Task: estimate the GGA-PBE result for the Ge_{As} defect (site 1 of 2) in Na2LiGaAs2 [Cmce] (1 out of 8).
Answer: substitution energy E_sub 1.6 eV

Task: estimate the PET-MAD-S 1.6 (machine-learned potential) result for Ni2AuBi [Fm-3m].
Answer: V/N 16 Å^3/atom

Task: estimate the GGA-PBEsol result for a (100) film of TiIrSi2 (about 8 Å thick (on the ordered crystal's own axes), with Pt for the outermost Ir).
Answer: electron work function 4.5 eV

Q: What does DFT-LDA give for La2Pt3AuSn2Si2 [C2] (remark: doubtful: it includes the strain energy of another functional's geometry)?
A: The ΔE_mix vs. C2 La2Pt3AuSi4 and C2 La2Pt3AuSn4 is 84.03 meV per atom.

Q: What does GGA-PBE give for the neutral Va_{Mg} defect (site 1 of 2) in Mg2GeSiO6 [R3] (40-atom simulation cell)?
A: The average outward displacement of the defect's nearest neighbors is 0.090 angstrom and the maximum displacement of a host atom from its unrelaxed position is 0.174 angstrom.

Q: What does SCAN give for a Fe(111) slab [Fm-3m] (d_slab = 9.8 Å) (remark: doubtful)?
A: The mean density of states in a window of roughly ±0.2 eV centred on E_F is 1.671 states/eV per atom.

Experimentally, NbN (phase not stated) has a work function of 3.92 eV.
Q: What does vdW-DF give for a WC-type NbN(11-20) slab [P-6m2] (d_slab = 8.9 Å)?
A: The electron work function is 3.7 eV.

Q: What does GGA-PBE give for a neutral La vacancy in hexagonal La2O3 [P-3m1] (30-atom cell)?
A: The total spin magnetic moment of the cell is 3 μB and the maximum spin magnetic moment on a single atom is 0.291 μB.